DFT results

With HSE06 with spin-orbit coupling, we obtain for indium monoselenide (InSe) in R-3m, No. 166 an offset of the lowest direct bandgap above the fundamental bandgap (HSE06 hybrid functional with spin–orbit interaction) of 0.00 eV and a HSE06 band gap reduction due to spin-orbit coupling of 0.03 eV.

Calculations on ordered Ga0.75Al0.25Sb in P-43m, No. 215 with HSE06 with spin-orbit coupling yield an offset of the lowest direct bandgap above the fundamental bandgap (HSE06 hybrid functional with spin–orbit interaction) of 0.04 eV and a HSE06 band gap reduction due to spin-orbit coupling of 0.24 eV.

Calculations on Cu2IBr in I-42d with HSE06 with spin-orbit coupling yield an offset of the lowest direct bandgap above the fundamental bandgap (HSE06 hybrid functional with spin–orbit interaction) of 0.00 eV and a HSE06 band gap reduction due to spin-orbit coupling of 0.14 eV.

With HSE06 with spin-orbit coupling, we obtain for AgLi2Sb in F-43m, No. 216 an offset of the lowest direct bandgap above the fundamental bandgap (HSE06 hybrid functional with spin–orbit interaction) of 0.06 eV and a HSE06 band gap reduction due to spin-orbit coupling of 0.19 eV.

Calculations on NaBiS2 in C2/c with HSE06 with spin-orbit coupling yield an offset of the lowest direct bandgap above the fundamental bandgap (HSE06 hybrid functional with spin–orbit interaction) of 0.00 eV and a HSE06 band gap reduction due to spin-orbit coupling of 0.74 eV.

Calculations on Tl2MgTe2 in Ibam with HSE06 with spin-orbit coupling yield an offset of the lowest direct bandgap above the fundamental bandgap (HSE06 hybrid functional with spin–orbit interaction) of 0.04 eV and a HSE06 band gap reduction due to spin-orbit coupling of 0.29 eV.

With HSE06 with spin-orbit coupling, we obtain for BiO6Y3 in Ia-3, No. 206 an offset of the lowest direct bandgap above the fundamental bandgap (HSE06 hybrid functional with spin–orbit interaction) of 0.00 eV and a HSE06 band gap reduction due to spin-orbit coupling of 0.29 eV.

Calculations on Cs2TiI6 in Fm-3m with HSE06 with spin-orbit coupling yield an offset of the lowest direct bandgap above the fundamental bandgap (HSE06 hybrid functional with spin–orbit interaction) of 0.05 eV and a HSE06 band gap reduction due to spin-orbit coupling of 0.16 eV.

Calculations on Ca4Sn3Te7 in R-3m, No. 166 with HSE06 with spin-orbit coupling yield an offset of the lowest direct bandgap above the fundamental bandgap (HSE06 hybrid functional with spin–orbit interaction) of 0.00 eV and a HSE06 band gap reduction due to spin-orbit coupling of 0.23 eV.

Calculations on BiLi7S2 in I4/mmm, No. 139 with HSE06 with spin-orbit coupling yield an offset of the lowest direct bandgap above the fundamental bandgap (HSE06 hybrid functional with spin–orbit interaction) of 0.78 eV and a HSE06 band gap reduction due to spin-orbit coupling of 0.04 eV.

Calculations on InNaS2 in R-3m, No. 166 with HSE06 with spin-orbit coupling yield an offset of the lowest direct bandgap above the fundamental bandgap (HSE06 hybrid functional with spin–orbit interaction) of 0.23 eV and a HSE06 band gap reduction due to spin-orbit coupling of 0.00 eV.

With HSE06 with spin-orbit coupling, we obtain for Cu2InGa5As4S4 in P-4m2 an offset of the lowest direct bandgap above the fundamental bandgap (HSE06 hybrid functional with spin–orbit interaction) of 0.00 eV and a HSE06 band gap reduction due to spin-orbit coupling of 0.04 eV.

With HSE06 with spin-orbit coupling, we obtain for CuGeSiP3 in Cc an offset of the lowest direct bandgap above the fundamental bandgap (HSE06 hybrid functional with spin–orbit interaction) of 0.50 eV and a HSE06 band gap reduction due to spin-orbit coupling of 0.00 eV.

With HSE06 with spin-orbit coupling, we obtain for ordered Rb0.5K0.5CuTe in P-3m1, No. 164 an offset of the lowest direct bandgap above the fundamental bandgap (HSE06 hybrid functional with spin–orbit interaction) of 0.00 eV and a HSE06 band gap reduction due to spin-orbit coupling of 0.18 eV.

Calculations on P3RbTh2 in P-3m1, No. 164 with HSE06 with spin-orbit coupling yield an offset of the lowest direct bandgap above the fundamental bandgap (HSE06 hybrid functional with spin–orbit interaction) of 0.02 eV and a HSE06 band gap reduction due to spin-orbit coupling of 0.04 eV.

Calculations on ordered AlSb0.75As0.25 in Pmn21, No. 31 with HSE06 with spin-orbit coupling yield an offset of the lowest direct bandgap above the fundamental bandgap (HSE06 hybrid functional with spin–orbit interaction) of 0.00 eV and a HSE06 band gap reduction due to spin-orbit coupling of 0.19 eV.